Within PET-OMAD-S (machine-learned potential), Al_Sn (q = 0) in La-Al-Sn compound La₉AlSn₂ in P4/mmm, tetragonal (24 atoms per supercell, pure elements as reference) is found to have a formation energy of 1.4 eV. Within PET-MAD-S 1.6 (machine-learned potential), a neutral Ga vacancy (site 2 of 4) in Ga7Al3 in P-1 (30-atom cell, Ga-rich) is found to have a formation energy of -0.1 eV.